the magnesium chromium sulfide Mg5CrS6 (space group #12) was studied in DFT-r2SCAN, where its distance between the nearest chromium and sulfur atoms equals 2.48 Å and its distance between the nearest magnesium and sulfur atoms equals 2.56 Å.

the palladium platinum boride PdPtB (space group #43) was studied in DFT-r2SCAN, where its distance between the nearest platinum and boron atoms equals 2.15 Å and its distance between the nearest palladium and boron atoms equals 2.22 Å.

LaAg3P2S8 (space group #15) was studied in DFT-r2SCAN, where its distance between the nearest phosphorus and sulfur atoms equals 2.04 Å, its distance between the nearest silver and sulfur atoms equals 2.54 Å and its distance between the nearest lanthanum and sulfur atoms equals 2.92 Å.

Y5SiBi4 (space group #87) was studied in r2SCAN+rVV10, where its distance between the nearest yttrium and silicon atoms equals 2.93 Å and its distance between the nearest yttrium and bismuth atoms equals 3.11 Å.

the yttrium cobalt carbide YCoC (space group #123) was studied in DFT-r2SCAN, where its distance between the nearest cobalt and carbon atoms equals 1.81 Å and its distance between the nearest yttrium and carbon atoms equals 2.52 Å.

Within DFT-r2SCAN, the strontium rhodium iridium antimonide Sr2Rh3IrSb4 (space group #115) is found to have a distance between the nearest rhodium and antimony atoms of 2.63 Å, a distance between the nearest iridium and antimony atoms of 2.66 Å and a distance between the nearest strontium and antimony atoms of 3.47 Å.

Within DFT-r2SCAN, Mg14NbBi intermetallic (space group #187) is found to have a distance between the nearest magnesium and niobium atoms of 3.06 Å, a nearest-neighbour Mg–Mg distance of 3.09 Å and a distance between the nearest magnesium and bismuth atoms of 3.17 Å.

MgTiAu4 intermetallic (space group #123) was studied in DFT-r2SCAN, where its nearest-neighbour Au–Au distance equals 2.77 Å, its distance between the nearest titanium and gold atoms equals 2.79 Å and its distance between the nearest magnesium and gold atoms equals 2.81 Å.

Within DFT-r2SCAN, Ba8Au2In intermetallic (space group #12) is found to have a distance between the nearest barium and gold atoms of 3.30 Å and a distance between the nearest barium and indium atoms of 3.75 Å.

EuAlTaO5 (space group C2/c) was studied in DFT-r2SCAN, where its distance between the nearest aluminum and oxygen atoms equals 1.76 Å, its distance between the nearest tantalum and oxygen atoms equals 1.95 Å and its distance between the nearest europium and oxygen atoms equals 2.42 Å.

TaRh2Zn (space group Fm-3m) was studied in DFT-r2SCAN, where its distance between the nearest rhodium and zinc atoms equals 2.67 Å and its distance between the nearest tantalum and rhodium atoms equals 2.67 Å.

C24H36N2O4S2 (space group P-1) was studied in r2SCAN+rVV10, where its distance between the nearest carbon and hydrogen atoms equals 1.08 Å, its nearest-neighbour C–C distance equals 1.39 Å, its distance between the nearest oxygen and sulfur atoms equals 1.44 Å and its distance between the nearest carbon and nitrogen atoms equals 1.47 Å.